First-principles data

- potassium manganese trifluoride, (100) thin film, ca. 9 Å thick, outermost fluorine exchanged for chlorine: HSE06 net magnetic moment μ 1.00 μB per atom